Computed values

According to HSE06, a neutral N-site vacancy (V_N) (site 1 of 2) in monoclinic AlInScN3 (C2/c, #15) (36-atom host supercell) has a calculated maximum gap around the Fermi energy of 1.910 eV and a calculated E_LUMO − E_HOMO of 0.000 eV. According to HSE06, the (001) orthorhombic perovskite VScO3 surface (slab thickness = 10.0 Å) has an ionization energy of 4.90 eV.